Q: What does DFT (r2SCAN) give for MgSr8 (space group I4/mmm)?
A: The C_abs/V of a small sphere in water (400–700 nm) is 68 μm²/μm³ and the C_abs/V of a small sphere in water (700–1350 nm) is 7.5 μm²/μm³.

Task: estimate the r2SCAN+rVV10 result for SnRbCl2F (space group P21/m).
Answer: formation energy -2.05 eV/atom

Task: estimate the r2SCAN+rVV10 result for Bi2GaBa (space group P4/mmm).
Answer: shortest Ba–Ga distance 3.48 Å and smallest bismuth–bismuth separation d_min 3.48 Å

Task: estimate the DFT (r2SCAN) result for CuRuY3 (space group Pmmn).
Answer: V/N 23.7 Å³/atom